DFT results

Calculations on a Be dopant on a C site (BeC) in 4H-SiC (on the quasi-cubic site of C, net spin 0 μB at charge +4 and 1 μB at charge +3) with DD-r2SCAN (remark: it has rearranged away from the named sites; an unsure charge correction; such barriers missed their lab check, and real ones can be far lower) yield a nonradiative electron capture barrier in the Marcus approximation, charge state +4 before capture of 2.13 eV, a classical barrier to hole trapping by the defect in charge state +3, from configuration-coordinate curves of 0.03 eV and a Marcus-theory energy barrier to hole capture, initial charge +3 of 0.03 eV.

Calculations on an O vacancy (VO) in sinoite (Si$_{2}$N$_{2}$O) (net spin 0 μB at charge +2 and 1 μB at charge +1) with DFT-HSE06 (remark: one charge is never the lowest (negative U); such barriers missed their lab check, and real ones can be far lower) yield a nonradiative electron capture barrier in the Marcus approximation, charge state +2 before capture of 0.90 eV, a classical barrier to hole trapping by the defect in charge state +1, from configuration-coordinate curves of 0.02 eV and a Marcus-theory energy barrier to hole capture, initial charge +1 of 0.03 eV.

Calculations on interstitial N next to a substitutional Sb dopant (N$_\text{i}$–Sb$_\text{Si}$) in Si (net spin 1 μB at charge +1 and 0 μB at charge 0) with DFT-r2SCAN (remark: other motions may carry the capture; the carrier changes its orbital on the way; such barriers missed their lab check, and real ones can be far lower) yield a nonradiative electron capture barrier in the Marcus approximation, charge state +1 before capture of 0.04 eV.

With DFT-HSE06, we obtain for interstitial N (N$_\text{i}$) in monoclinic HfO$_{2}$ (net spin 0 μB at charge -1 and 1 μB at charge -2) (remark: one charge is never the lowest (negative U); the carrier changes its orbital on the way; one vibration describes it poorly; the host also self-traps holes; from an extrapolated curve; such barriers missed their lab check, and real ones can be far lower) a Marcus-theory energy barrier to hole capture, initial charge -2 of 0.10 eV.

With HISS, we obtain for Au on Ge's site in diamond-cubic Ge in Fd-3m (net spin 0 μB at charge +1 and 1 μB at charge 0) (remark: the spin is unsure; such barriers missed their lab check, and real ones can be far lower) a Marcus-theory energy barrier to hole capture, initial charge 0 of 0.01 eV.

With DD-r2SCAN, we obtain for interstitial Fe (Fe$_\text{i}$) in β-Si$_{3}$N$_{4}$ in P6$_{3}$/m (net spin 3 μB at charge -1 and 2 μB at charge -2, in a metastable form at charge -1) (remark: a lower electronic state was found; the carrier changes its orbital on the way; such barriers missed their lab check, and real ones can be far lower) a nonradiative electron capture barrier in the Marcus approximation, charge state -1 before capture of 0.07 eV.

With HISS, we obtain for C on N's site in wurtzite AlN in P63mc (net spin 1 μB at charge 0 and 0 μB at charge -1) (remark: this level is far from its measurements; such barriers missed their lab check, and real ones can be far lower) a Marcus-theory energy barrier to hole capture, initial charge -1 of 0.47 eV.

With DFT-r2SCAN, we obtain for a Ni dopant on a Ga site (NiGa) in β-Ga$_{2}$O$_{3}$ in C2/m (on the Ga site with 6 O neighbours at a mean 2.00 Å, net spin 1 μB at charge 0 and 2 μB at charge -1) (remark: the host also self-traps holes; such barriers missed their lab check, and real ones can be far lower) a Marcus-theory energy barrier to hole capture, initial charge -1 of 0.05 eV.